Simulation summary

the third transition state in the aqueous oxidation of the Cd-Te bond of Cd(OH)(H2O)2-TeH (a cluster model of CdTe) by H2O2, 3 further explicit waters, etchant at 1 mol/L, multistep oxidation; at this point: Cd-O forms | B3LYP-D4/C-PCM | distance between the central Cd and the leaving Te 2.845 Å | unsigned wavenumber of the imaginary mode 71 cm^-1 | internuclear distance of the nascent Cd–O bond 2.824 Å | ∠(forming bond, bond to LG) 91 deg